First-principles data

AgCu2FrTe2 in C2/m / r²SCAN / static ε_r: 7
AlBa3FO4 in I4/mcm / GGA-PBEsol / static ε_r: 24